Computed values

## HfPt3Si4 (space group Pm), +0.8% uniaxial strain along [100]
DFT-PBE results
DOS near EF (about ±0.2 eV): 0.505 states/eV per atom
strain energy: 0.405 meV/atom
tension-positive uniaxial stress: 1.004 GPa

## HfNbN2 (space group P-6m2, no. 187)
RPBE results
DOS near EF (about ±0.2 eV): 0.343 states/eV per atom
mean Fermi velocity ⟨vF⟩: 4.623 10⁵ m/s

## rock-salt HgS (space group Fm-3m)
DFT (LDA) results
DOS near EF (about ±0.2 eV): 0.451 states/eV per atom
mean Fermi velocity ⟨vF⟩: 6.239 10⁵ m/s

## TiW3 (space group P2/m, no. 10), uniaxial [001] strain of -0.75%
DFT (LDA) results
DOS near EF (about ±0.2 eV): 0.832 states/eV per atom
strain energy: 0.750 meV/atom
tension-positive uniaxial stress: -2.057 GPa

## Pd3Au2CuSn2 (space group Pmm2, no. 25)
DFT-r2SCAN results
DOS near EF (about ±0.2 eV): 0.346 states/eV per atom

## HfZrNb3CN4 (space group Imm2), -2% biaxial strain in the (001) plane
DFT-PBE results
DOS near EF (about ±0.2 eV): 0.388 states/eV per atom
strain energy: 13.90 meV/atom
average in-plane stress (tensile positive): -9.630 GPa

## TaNbCN (space group P3m1, no. 156), uniaxial [0001] strain of +1.2%
DFT-PBEsol results
DOS near EF (about ±0.2 eV): 0.517 states/eV per atom
mean Fermi velocity ⟨vF⟩: 3.788 10⁵ m/s
strain energy: 3.803 meV/atom
tension-positive uniaxial stress: 9.266 GPa

## TiHfCN (space group P4/mmm, no. 123), +1.6% strain along [001], no Poisson relaxation
DFT-r2SCAN results
DOS near EF (about ±0.2 eV): 0.305 states/eV per atom
mean Fermi velocity ⟨vF⟩: 6.531 10⁵ m/s
strain energy: 5.112 meV/atom
tension-positive uniaxial stress: 8.841 GPa